At the rSCAN level, D019 InTi3 shows a formation energy per atom of -0.18 eV/atom.
At the RPA@r2SCAN level, AlGaAg2O4 (I-4) shows a formation energy per atom of -1.75 eV/atom.
According to PBEsol, RuMoV2 (Fm-3m) has a formation energy per atom of -0.26 eV/atom.
At the SevenNet-l3i5 (machine-learned potential) level, InZnLuY (I4/mmm) (remark: doubtful: it relaxed to a cell whose proportions differ from the given one's by over 8%) shows a formation energy per atom of -0.42 eV/atom.
According to r2SCAN, Mn3Ni2 (P4/mmm) (remark: doubtful) has a formation energy per atom of -0.19 eV/atom.
At the r2SCAN level, AlCu2Ta (P4/mmm) shows a formation energy per atom of -0.04 eV/atom.
According to HSE06, ZnCdRb2P2 (P-6m2) has a formation energy per atom of -0.39 eV/atom.
According to PET-MAD-S 1.6 (machine-learned potential), ordered BaSe0.25Te0.75 (Cmmm) has a formation energy per atom of -2.22 eV/atom.
At the r2SCAN level, Sc2HfAu2 (P-3m1) shows a formation energy per atom of -0.48 eV/atom.
According to r2SCAN, InScSSe (R3m) has a formation energy per atom of -1.43 eV/atom.
According to r2SCAN, Al3Zn2Y (P6/mmm) has a formation energy per atom of -0.29 eV/atom.
According to r2SCAN, Ru4La2SiGe3N2 (Amm2) has a formation energy per atom of -0.67 eV/atom.
At the LDA level, Ba2AuAs (Fm-3m) shows a formation energy per atom of -0.96 eV/atom.
According to optB88-vdW, HgAuCsTe2 (Cmme) has a formation energy per atom of -0.51 eV/atom.
According to r2SCAN+rVV10, LiBa2NbO6 (Fm-3m) (remark: doubtful: a missing or small moment may come from starting with too little spin, or none) has a formation energy per atom of -2.63 eV/atom.
According to r2SCAN+rVV10+SOC, Cd4SrSe2S3 (Immm) has a formation energy per atom of -1.04 eV/atom.
According to PBEsol, MgLaAg2Al (I-4m2) has a formation energy per atom of -0.27 eV/atom.
At the optB88-vdW level, NbTaCa4As6 (C2) shows a formation energy per atom of -0.82 eV/atom.
According to PBEsol, La3O4At (P4/mmm) has a formation energy per atom of -3.22 eV/atom.
At the r2SCAN-L level, Al10MoNb (P312) shows a formation energy per atom of -0.25 eV/atom.
At the r2SCAN+rVV10 level, Hf2CrRh (P4/mmm) (remark: doubtful: it includes the strain energy of another functional's geometry) shows a formation energy per atom of -0.44 eV/atom.
According to r2SCAN, Pt3Hf2 (I4/mmm) has a formation energy per atom of -1.18 eV/atom.
According to PBEsol, FrPtH (Cmcm) has a formation energy per atom of -0.21 eV/atom.
At the optB88-vdW level, SnZn2Hf3 (P4/mmm) shows a formation energy per atom of -0.12 eV/atom.
At the MACE-MPA-0 (machine-learned potential) level, OsSrK2O6 (Fm-3m) shows a formation energy per atom of -1.82 eV/atom.
According to optB86b-vdW, Mg2Y3Lu (P4/mmm) (remark: doubtful: it includes the strain energy of another functional's geometry) has a formation energy per atom of -0.04 eV/atom.
According to rVV10, BiSb3SeTe5 (R3m) has a formation energy per atom of -0.18 eV/atom.
According to PBEsol, InZn3La (I4mm) has a formation energy per atom of -0.35 eV/atom.
According to LDA, ordered GaP0.5Sb0.5 (Cm) has a formation energy per atom of -0.22 eV/atom.
According to optB88-vdW, Ir3V2Si (P4/mmm) (remark: doubtful: it includes the strain energy of another functional's geometry) has a formation energy per atom of -0.44 eV/atom.
At the PBEsol level, Bi3AlIn2 (Cm) shows a formation energy per atom of 0.07 eV/atom.
According to r2SCAN+D4, ordered AlP0.8Sb0.2 (Imm2) has a formation energy per atom of -0.60 eV/atom.